Computed values

At the rev-vdW-DF2 level, the band of the O-H stretch of weakly hydrogen-bonded OH bonded to Si (the highest in wavenumber of 3 such; one mode per cell) at the reacting site after the step Hf-O-H* + TiCl4 → Hf-O-TiCl3* + HCl (earlier: HfCl4 binds at O-H and loses Cl as HCl, then H2O replaces the grafted group's Cl with OH, releasing HCl (three times)) on hydroxylated α-cristobalite SiO2(101) (single silanols, 4.9 OH/nm²) (simulation cell of 1.6 nm²) (remark: not checked against measurements; the product may have lower forms) shows an out-of-plane IR intensity per cell of 14 km/mol.
At the r²SCAN+rVV10 level, the band of the symmetric Ir-O stretch of O bonded to three Ir (one mode per cell) at the reacting site after the step MoO2Cl2 → MoOCl2* + O* on bare Ir(111) (1.0 nm² cell) (remark: not checked against measurements; the product may have lower forms) shows an out-of-plane IR intensity per cell of 1.9 km/mol.
According to r²SCAN+rVV10, the band of the antisymmetric deformation of SiH3 bonded to Si (4 modes per cell) at the reacting site after the step Si2H6(g) → SiH3* + SiH3* (at an adatom and the nearest rest atom (bare Si and bare Si)) on clean Si(111)(2×2) with adatoms (simulation cell of 1.5 nm²) (remark: not checked against measurements; the product may have lower forms) has an out-of-plane IR intensity per cell of 0.7 km/mol.
According to DFT (PBEsol), the band of the O-H stretch of OH bonded to Ga (6 modes per cell) on GaAs(110) with 1 ML OH atop surface Ga and 1 ML H atop surface As (one per site) (simulation cell of 1.4 nm²) (remark: not checked against measurements) has an out-of-plane IR intensity per cell of 57 km/mol.
At the rev-vdW-DF2 level, the band of the antisymmetric Mo-O stretch of O bonded to In and Mo (one mode per cell) at the reacting site after the step MoO2Cl2 → MoO2Cl* + Cl* on InAs(110) (bare) (simulation cell of 1.6 nm²) (remark: not checked against measurements; the product may have lower forms) shows an out-of-plane IR intensity per cell of 0.0 km/mol.
At the DFT (PBEsol) level, the band of the wag of NH2 bonded to Hf and Si (the 2nd highest in wavenumber of 3 such; one mode per cell) at the reacting site before the step N-H* + N-HfCl3* → (N)2HfCl2* + HCl (earlier: HfCl4 binds at N-H and loses Cl as HCl) on β-Si3N4(0001) with 6.0 NH2 and 6.0 NH per nm² (1.5 nm² cell) (remark: not checked against measurements; rough, from few k-points) shows a total in-plane IR intensity per cell (both components added) of 510 km/mol.
At the rev-vdW-DF2 level, the band of the bend of CH bonded to two C and Ru (the 6th highest in wavenumber of 7 such; one mode per cell) at the reacting site after the step Ru(chd)(CO)3 → Ru(chd)(CO)2* + CO (chd = 1,3-cyclohexadiene) on OH-terminated α-Al2O3(0001) with 15.3 bridging OH nm⁻² (simulation cell of 1.4 nm²) (remark: not checked against measurements; the product may have lower forms) shows an out-of-plane IR intensity per cell of 1.0 km/mol.
According to DFT (PBEsol), the band of the bend of CH bonded to two C, Pt and Ru (the 7th highest in wavenumber of 8 such; 2 modes per cell) at the reacting site after the step Pt(MeCp)Me3 → C9H15Pt* + H* (Pt(MeCp)Me3 dissociates at a C-H bond of the ring's methyl) on clean Ru(0001) (simulation cell of 1.0 nm²) (remark: not checked against measurements; the product may have lower forms) has an out-of-plane IR intensity per cell of 2.8 km/mol.
According to DFT (PBEsol), the band of the rock of CH3 bonded to N (the 2nd highest in wavenumber of 4 such; one mode per cell) at the reacting site before the step NMe2* + H* → HNMe2 (earlier: HNMe2 dissociates at a bond to H) on bare Mo(110) (1.1 nm² cell) (remark: not checked against measurements) has an out-of-plane IR intensity per cell of 0.0 km/mol.
At the r²SCAN+rVV10 level, the band of the Si-H stretch of SiH bonded to three C (4 modes per cell) at the reacting site after the step Si-H* + Hf(NMe2)4 → Si-Hf(NMe2)3* + HNMe2 on 4H-SiC(0001) slab with one H adsorbed on every first-layer Si atom (simulation cell of 1.0 nm²) (remark: not checked against measurements; the product may have lower forms) shows an out-of-plane IR intensity per cell of 86 km/mol.
At the r²SCAN+rVV10 level, the band of the symmetric C-H stretch of CH3 bonded to Sn (3 modes per cell) at the reacting site before the step O-SnMe3* + H2O → O-SnMe2(OH)* + CH4 (earlier: SnMe4 binds at O-H and loses Me as CH4) on amorphous InGaZnO4 with 6.9 OH/nm² (simulation cell of 1.2 nm²) (remark: not checked against measurements; one small patch, and a learned potential made the glass) shows an out-of-plane IR intensity per cell of 7.3 km/mol.
At the DFT (PBEsol) level, the band of the antisymmetric C-H stretch of CH3 bonded to N (the higher in wavenumber of 2 such; 2 modes per cell) at the reacting site after the step SiMe3(NMe2) → SiMe3* + NMe2* on pristine β-Ga2O3(010) (simulation cell of 1.4 nm²) (remark: not checked against measurements; the product may have lower forms; rough, from few k-points) shows a total in-plane IR intensity per cell (both components added) of 80 km/mol.
At the rev-vdW-DF2 level, the band of the bend of CH bonded to two C and W (mixed with the bend of CH bonded to two C and three W; C-C stretch of CH bonded to two C and W; the higher in wavenumber of 2 such; one mode per cell) at the reacting site after the step RuCp2 → Ru(C5H5)* + C5H5* on clean W(110) (simulation cell of 1.1 nm²) (remark: not checked against measurements; the product may have lower forms) shows an out-of-plane IR intensity per cell of 0.2 km/mol.
According to r²SCAN+rVV10, the band of the antisymmetric Al-O stretch of O bonded to three Al (mixed with the Al-O stretch of O bonded to Al and Mo; the higher in wavenumber of 2 such; one mode per cell) at the reacting site after the step MoO2Cl2 → MoOCl2* + O* on bare Al(111) (1.1 nm² cell) (remark: not checked against measurements; the product may have lower forms) has an out-of-plane IR intensity per cell of 1.1 km/mol.
At the rev-vdW-DF2 level, the band of the Hf-F stretch of F bonded to Hf and Mo (mixed with the skeletal bend at Mo bonded to five F and two O; Hf-O stretch of OH bonded to two Hf; the lower in wavenumber of 2 such; one mode per cell) at the reacting site before the step O-MoF5* + H2O → O-MoF4(OH)* + HF (earlier: MoF6 binds at O-H and loses F as HF) on hydroxyl-terminated monoclinic HfO2(-111) with 2.3 terminal and 2.3 bridged OH per nm² (simulation cell of 1.3 nm²) (remark: not checked against measurements; other bonds also changed, which the equation doesn't show; less sure, as it couples to atoms that were held) shows an out-of-plane IR intensity per cell of 2.7 km/mol.
According to r²SCAN+rVV10, the band of the antisymmetric Ga-N stretch of N bonded to three Ga and Hf (the 3rd highest in wavenumber of 3 such; one mode per cell) at the reacting site after the step HfCl4 → HfCl3* + Cl* on GaN(10-10) (bare) (simulation cell of 1.0 nm²) (remark: not checked against measurements; the product may have lower forms; less sure, as it couples to atoms that were held) has an out-of-plane IR intensity per cell of 7.0 km/mol.